{"formula": "K2H2SSe", "sg": "No. 2", "xc": "MS-B86bl", "mean electron effective mass [m_e]": 0.43}
{"formula": "yttrium indium oxide Y4In2O9", "sg": "No. 8", "xc": "DFT-PBEsol", "mean electron effective mass [m_e]": 0.35}
{"formula": "In2Al2Te5S", "sg": "No. 8", "xc": "rVV10", "remark": "doubtful", "mean electron effective mass [m_e]": 0.13}
{"formula": "Ca4SnGeTe6", "sg": "No. 12", "xc": "DFT (LDA)", "remark": "doubtful", "mean electron effective mass [m_e]": 0.11}
{"formula": "CdZnSi2As4", "sg": "No. 82", "xc": "HLE16", "mean electron effective mass [m_e]": 0.09}
{"formula": "Zr2I2BrCl", "sg": "No. 1", "xc": "HSE06+D3(BJ)", "remark": "doubtful", "mean electron effective mass [m_e]": 0.67}
{"formula": "strontium nickel oxide SrNiO3", "sg": "No. 186", "xc": "SOGGA", "mean electron effective mass [m_e]": 1.63}
{"formula": "aluminum sulfide Al2S3", "sg": "No. 8", "xc": "DFT-PBEsol", "remark": "doubtful: it relaxed to a cell whose proportions differ from the given one's by over 8%", "mean electron effective mass [m_e]": 0.40}
{"formula": "Sc2O2ClBr", "sg": "No. 25", "case": "two-dimensional crystal, number of layers: 3", "xc": "N12", "mean electron effective mass [m_e]": 1.22}
{"formula": "CdGa2GeO6", "sg": "No. 15", "xc": "DFT-r2SCAN", "mean electron effective mass [m_e]": 0.30}
{"formula": "Co2Se2BrCl", "sg": "No. 2", "xc": "rVV10", "remark": "doubtful: it relaxed to a cell whose proportions differ from the given one's by over 8%", "mean electron effective mass [m_e]": 0.63}
{"formula": "PbZnSeTe", "sg": "P3m1", "xc": "DFT (LDA)", "mean electron effective mass [m_e]": 0.27}
{"formula": "ordered Ge0.5Si0.5O2", "sg": "No. 7", "xc": "DFT-r2SCAN", "mean electron effective mass [m_e]": 0.59}
{"formula": "Ba2Ga2O5", "sg": "C2/m", "xc": "DFT-HSE06", "mean electron effective mass [m_e]": 0.36}
{"formula": "InSbSe", "sg": "Pm", "case": "sheet, 1 layer", "xc": "HISS", "mean electron effective mass [m_e]": 0.22}
{"formula": "rubidium potassium titanium chloride RbK2TiCl6", "sg": "No. 148", "xc": "DFT-r2SCAN", "remark": "doubtful", "mean electron effective mass [m_e]": 6.12}
{"formula": "KLaHfZrO6", "sg": "No. 8", "xc": "DFT-r2SCAN", "mean electron effective mass [m_e]": 0.59}
{"formula": "GaAlSSe2", "sg": "Cc", "xc": "DFT-r2SCAN", "mean electron effective mass [m_e]": 0.27}
{"formula": "Al4PAsSb2", "sg": "Amm2", "xc": "WC", "mean electron effective mass [m_e]": 0.17}
{"formula": "PH4Br", "sg": "No. 129", "xc": "rVV10", "mean electron effective mass [m_e]": 0.44}
{"formula": "barium lead niobium oxide Ba2PbNb2O8", "sg": "No. 166", "xc": "DFT-PBEsol", "mean electron effective mass [m_e]": 0.80}
{"formula": "TlNbOBr4", "sg": "No. 5", "case": "two-dimensional crystal, number of layers: 1", "xc": "optB88-vdW", "mean electron effective mass [m_e]": 0.60}
{"formula": "InGeTe3", "sg": "P-31m", "case": "sheet, 2 layers", "xc": "rVV10", "mean electron effective mass [m_e]": 0.07}
{"formula": "tin oxide Sn2O3", "sg": "No. 148", "case": "two-dimensional crystal, number of layers: 1", "xc": "SOGGA", "mean electron effective mass [m_e]": 0.75}
{"formula": "RbNa2Au3Sb2", "sg": "R-3m", "xc": "DFT-HSE06", "remark": "doubtful", "mean electron effective mass [m_e]": 0.22}
{"formula": "Na3Sr3Sb2Bi", "sg": "P-62m", "xc": "DFT-PBEsol", "mean electron effective mass [m_e]": 0.09}
{"formula": "MgSnSi2O6", "sg": "R3", "case": "sheet, 1 layer", "xc": "r²SCAN+D3(BJ)", "mean electron effective mass [m_e]": 1.02}
{"formula": "chalcopyrite ZnSiSb2", "xc": "DFT-HSE06", "mean electron effective mass [m_e]": 0.16}
{"formula": "lithium silver chloride LiAg3Cl4", "sg": "No. 121", "xc": "DFT-PBEsol", "mean electron effective mass [m_e]": 0.35}
{"formula": "tantalum vanadium oxide Ta2VO6", "sg": "No. 12", "xc": "DFT-r2SCAN", "mean electron effective mass [m_e]": 1.34}
{"formula": "CoIrSb2P2", "sg": "Pc", "xc": "AK13", "mean electron effective mass [m_e]": 0.48}
{"formula": "In3Ga3S2Te4", "sg": "No. 8", "case": "two-dimensional crystal, number of layers: 2", "xc": "r²SCAN+D3(BJ)", "mean electron effective mass [m_e]": 0.37}